{"formula": "the aqueous equilibrium [Zr(OH)4(H2O)2] + C8H6O4 ⇌ [Zr(C8H4O4)(OH)2(H2O)3] + H2O", "case": "ligand, in any protonation state: phthalate", "xc": "PBE0-D3(BJ)/SMD//B3LYP-D4 with 12 explicit outer waters", "remark": "not checked against measurements, and ωB97M-V/SMD's mean absolute error on binding constants is 2.5 log units", "logarithm of the equilibrium constant (log_10 K) at 25 °C": 7.7}